1. 4H-SiC (P6_3mc, #186), interstitial Zn, 4H polytype, neutral, 1e20 defects/cm³, averaged over directions: r²SCAN + T-matrix and Boltzmann transport (remark: this method missed its lab check) LTC at 300 K with a 20 nm boundary MFP 23.9 W/mK, LTC at 300 K with a 100 nm boundary MFP 48.5 W/mK, LTC at 300 K with a 1000 nm boundary MFP 77.5 W/mK
2. bare Ir(111), band of the antisymmetric C-H stretch of CH3 bonded to C (4 modes per cell) at the reacting site before the step ZnEt* → Zn* + Et* (earlier: ZnEt2 dissociates at its bond to Et), 1.0 nm² cell: r²SCAN+rVV10 (remark: noisy force constants) axial component of the bond's Cartesian interatomic force constant 28.6 eV/Å²
3. distorted cubic TaN(100) without adsorbates, Cl atom (bonded to Mo) of intact adsorbed MoCl5, coverage 0.65 per nm²: RPBE ΔSCF on r²SCAN+rVV10 geometries (remark: its lab check passed, but had no case like this; the thin slab distorts; the surface is metastable, as it has a lower form; may be in another magnetic state; the slab is probably too thin, so it may be 0.4 eV off) binding energy of the Cl 2p3/2 photoemission line (zero at the Fermi level, calibrated using one measured line) 197.45 eV
4. amorphous InGaZnO4 with an amorphous SiO2 overlayer (model #2), O vacancy with added F (charge +1; 3.5 Å into the amorphous InGaZnO4 from the interface; nearest its centre are F at 0.0 Å, Ga at 2.1 Å and Zn at 2.1 Å) in a stack: PBEsol on HSE06 geometries (remark: atoms' shifts narrowly missed their lab check; one small model of the interface) initial-state O 1s BE shift due to the defect for the atom with the highest of 3 distinct values 3.4 Å from its center 0.43 eV, initial-state contribution to the defect-induced Zn 2p binding-energy shift of an atom 3.5 Å from the defect's center 0.27 eV, initial-state contribution to the defect-induced Ga 2p binding-energy shift of an atom 3.5 Å from the defect's center 0.29 eV
5. interstitial boron at the coincidence interface of MoSi2(110) (tetragonal) with Ti(0001), one solute atom per 0.71 nm², matched at 4:9 surface cells, rotated by 0.1°, Ti strained by 2.8% and 2.5%: PBEsol (remark: not checked against measurements; an idealized interface, with no sites tried inside the Ti; a lower, rearranged form isn't counted) most negative segregation energy from an interstitial site in bulk MoSi2 (negative if segregation is favoured) -2.14 eV
6. GaAs(110) (clean surface), surface As atom (bonded to H and 3 Ga; 0.6 Å below the adsorbate-free surface's top heavy atom) beside the adsorbed product of the step N2H4 → NHNH2* + H* (N2H4 dissociates at a bond to H), coverage 0.74 per nm²: r²SCAN ΔSCF on r²SCAN+rVV10 geometries (remark: its lab check passed, but had no case like this; its calibration, in a metal, may not carry over; the product may have lower forms) As 3d5/2 core-level binding energy (CLBE, from the surface's pre-adsorption vacuum level, aligned to one measured peak) 46.20 eV
7. a-SiO2 with F at an areal density of 4.1 × 10¹⁴ cm⁻², etch step (*O)3SiF + H2O(g) → (*O)2SiF(OH) + *OH (H2O breaking the Si-O back bond), at the Si that starts bonded to F at 1.56, O at 1.61, O at 1.62 and O at 1.64 Å, whose 1.62 Å bond breaks, 1.45 nm² cell: transition-state theory on HSE06-D3(BJ)//r²SCAN+rVV10 with a CCSD(T) cluster correction (remark: r2SCAN+rVV10 missed its lab check on barriers; one patch of a glass that a learned potential made; one site of one small amorphous model; the surface is metastable, as it has a lower form) log10 of the reaction rate per free site in s⁻¹ from the gas phase at 1 Torr and 25 °C -17.4, log10 of the reaction rate per free site in s⁻¹ from the gas phase at 1 Torr and 250 °C -9.2, log10 of the reaction rate per free site in s⁻¹ from the gas phase at 1 Torr and 600 °C -4.7, decadic logarithm of the barrier-crossing rate constant in s⁻¹ from the adsorbed state at 25 °C -10.9, decadic logarithm of the barrier-crossing rate constant in s⁻¹ from the adsorbed state at 250 °C -1.4
8. adsorbed Ru(EtCp)2 on an adsorbate-free Pd(111) surface, coverage 0.95 per nm², intact: r²SCAN+rVV10 (remark: partly dissociated, with a bond stretched by over 18%) E_def(surface) 0.22 eV, distortion energy of the adsorbate, E_dist,ads 5.59 eV, interaction energy between the deformed adsorbate and the deformed surface -7.72 eV, dispersion component of the adsorption energy from the nonlocal correlation functional -1.44 eV